Calculated properties

| Formula | Space group | Functional | Result |
|---|---|---|---|
| orthorhombic ScMg2Ir | Cmcm, No. 63 | r2SCAN | mean Bader atomic volume of scandium 13.2 Å³; mean Bader atomic volume of magnesium 7.8 Å³; mean Bader atomic volume of iridium 49.5 Å³ |
| tetragonal LaIr2GaSn | P4/nmm, No. 129 | r2SCAN | mean Bader atomic volume of lanthanum 21.4 Å³; mean Bader atomic volume of iridium 24.3 Å³; mean Bader atomic volume of gallium 14.2 Å³; mean Bader atomic volume of tin 18.4 Å³ |
| rhombohedral Cs4SrMg3F12 | R-3m, No. 166 | r2SCAN | mean Bader atomic volume of cesium 33.2 Å³; mean Bader atomic volume of strontium 16.5 Å³; mean Bader atomic volume of magnesium 4.5 Å³; mean Bader atomic volume of fluorine 15.7 Å³ |
| Ba2CdThS5 | Cmc21 | r²SCAN+rVV10 | mean Bader atomic volume of barium 26.3 Å³; mean Bader atomic volume of cadmium 19.3 Å³; mean Bader atomic volume of thorium 21.0 Å³; mean Bader atomic volume of sulfur 30.3 Å³ |
| hexagonal Hf6IrTe2 | P-62m, No. 189 | r2SCAN | mean Bader atomic volume of hafnium 17.3 Å³; mean Bader atomic volume of iridium 26.8 Å³; mean Bader atomic volume of tellurium 29.1 Å³ |
| LaTiTaGe2 | I-4m2 | r2SCAN | mean Bader atomic volume of lanthanum 21.9 Å³; mean Bader atomic volume of titanium 12.2 Å³; mean Bader atomic volume of tantalum 20.8 Å³; mean Bader atomic volume of germanium 24.3 Å³ |
| monoclinic RbSnBrCl2 | P2_1/m, No. 11 | r²SCAN+rVV10 | mean Bader atomic volume of rubidium 27.9 Å³; mean Bader atomic volume of tin 26.4 Å³; mean Bader atomic volume of bromine 40.9 Å³; mean Bader atomic volume of chlorine 33.5 Å³ |
| Li4TeS | P4/mmm | r2SCAN | mean Bader atomic volume of lithium 3.8 Å³; mean Bader atomic volume of tellurium 55.5 Å³; mean Bader atomic volume of sulfur 43.4 Å³ |
| monoclinic Rb2AgRuBr6 | C2/m, No. 12 | r²SCAN+rVV10 | mean Bader atomic volume of rubidium 28.7 Å³; mean Bader atomic volume of silver 20.1 Å³; mean Bader atomic volume of ruthenium 14.7 Å³; mean Bader atomic volume of bromine 34.8 Å³ |
| tetragonal La2Ir3ZnSn4 | P-4m2, No. 115 | r2SCAN | mean Bader atomic volume of lanthanum 22.7 Å³; mean Bader atomic volume of iridium 26.2 Å³; mean Bader atomic volume of zinc 16.6 Å³; mean Bader atomic volume of tin 20.6 Å³ |
| orthorhombic Y3Nb2Al9 | Immm, No. 71 | r2SCAN | mean Bader atomic volume of yttrium 16.6 Å³; mean Bader atomic volume of niobium 21.9 Å³; mean Bader atomic volume of aluminum 20.3 Å³ |
| Li2MnCr(PO4)2 | P21/m | r²SCAN+U | mean Bader atomic volume of lithium 3.2 Å³; mean Bader atomic volume of manganese 10.4 Å³; mean Bader atomic volume of chromium 10.8 Å³; mean Bader atomic volume of phosphorus 2.8 Å³; mean Bader atomic volume of oxygen 14.6 Å³ |
| BaZn2SnGe | I4mm | r2SCAN | mean Bader atomic volume of barium 26.8 Å³; mean Bader atomic volume of zinc 18.4 Å³; mean Bader atomic volume of tin 29.5 Å³; mean Bader atomic volume of germanium 25.8 Å³ |
| monoclinic TlScP2S7 | C2, No. 5 | r²SCAN+rVV10 | mean Bader atomic volume of thallium 32.7 Å³; mean Bader atomic volume of scandium 10.2 Å³; mean Bader atomic volume of phosphorus 10.0 Å³; mean Bader atomic volume of sulfur 28.7 Å³ |
| orthorhombic NiAuF | Cmc2_1, No. 36 | r2SCAN | mean Bader atomic volume of nickel 10.4 Å³; mean Bader atomic volume of gold 21.4 Å³; mean Bader atomic volume of fluorine 12.4 Å³ |
| monoclinic PbLaAgTe3 | P2_1/m, No. 11 | r²SCAN+rVV10 | mean Bader atomic volume of silver 21.1 Å³; mean Bader atomic volume of lead 26.4 Å³; mean Bader atomic volume of lanthanum 23.9 Å³; mean Bader atomic volume of tellurium 40.9 Å³ |